Computed values

Compound & Space group & Method & Energy of mixing ΔE_mix (reference states: Lu₂CCl₂ and Lu₂SiCl₂, both in space group R3̄m) [meV per atom] \\
\hline
Lu4SiCCl4 & P2/m & rev-vdW-DF2 & 52.26 \\